amorphous SiO_x (x = 1.75) in a supercell of composition Si<sub>40</sub>O<sub>70</sub>, reaction Si-Si + HBr → Si-Br + H-Si of one molecule with one Si-Si bond, at one 2.3 Å bond picked for a low product, with the attacked Si bonded to 3 O and 1 Si, and the leaving Si to 3 O and 1 Si at angles of 110°, 110° and 111° to the bond, in the product
functional: r2SCAN+rVV10
remark: the glass is a bond-switching model
distance d between the Si at the site of attack and the leaving Si: 3.43 angstrom
distance of the molecule's bromine atom from the attacked silicon atom: 2.16 angstrom
d(Br_molecule–H_transferred): 4.44 angstrom
Si(leaving)–H(transferred) distance: 1.43 angstrom

silicon-rich amorphous SiN:H network in which H makes up 13% of the atoms (Si<sub>52</sub>N<sub>56</sub>H<sub>16</sub> cell), reaction Si-Si + H2 → Si-H + H-Si of one molecule with one Si-Si bond, at one 2.43 Å bond picked as typical, with the attacked Si bonded to 1 H, 2 N and 1 Si, and the leaving Si to 3 N and 1 Si at angles of 91°, 98° and 145° to the bond, with the molecule beside it, before it reacts
functional: r2SCAN+rVV10
remark: the glass is a bond-switching model
distance d between the Si at the site of attack and the leaving Si: 2.43 angstrom
internuclear distance r between the target silicon and the molecule's hydrogen atom that attacks it: 3.14 angstrom
distance between the molecule's attacking and transferred hydrogen atoms: 0.75 angstrom
Si(leaving)–H(transferred) distance: 3.79 angstrom